Computed values

Within r2SCAN+rVV10, Pd$_6$SbTe$_2$ (No. 107) (+1% biaxial strain in the (001) plane) is found to have a DOS near E$_F$ (about ±0.2 eV) of 0.471 states/eV per atom, a total energy per atom referenced to zero strain of 0.655 meV per atom and a mean in-plane stress σ$_∥$ (positive = tensile) of 0.913 GPa. ordered ZrSi$_{0.5}$Ge$_{0.5}$ (No. 225) (at 12 GPa) was studied in DFT-r2SCAN, where its DOS near E$_F$ (about ±0.2 eV) equals 1.217 states/eV per atom and its average v$_F$ equals 3.635 10⁵ m/s.